Calculated properties

Formula & Space group & System & Functional & Remark & Result \\
\hline
SiC & P63mc & cleavage through a sheet of interstitial H in the (0001) plane, 4H polytype, 6.1 H per nm² or 1 per 2 primitive cells of the plane, neutral cell, cut between atomic planes 1.89 Å apart, with Si outermost on one side and C on the other & PBEsol on rescaled r2SCAN geometries & not checked against measurements; may depend on the slab's thickness & change in work of separation per H solute atom vs. the undoped crystal, without surface relaxation -4.53 eV \\
iridium (Ir) & Fm$\bar{3}$m & cleavage through a sheet of interstitial H in the (111) plane, 15.63 H per nm² or 1 per primitive cell of the plane, neutral cell, cut between atomic planes 2.22 Å apart & DFT-r2SCAN & not checked against measurements & change in work of separation per H solute atom vs. the undoped crystal, without surface relaxation -1.31 eV; theoretical cohesive strength for rigid-block separation 18.5 GPa; relative change in peak traction with respect to the pure crystal -56.7 % \\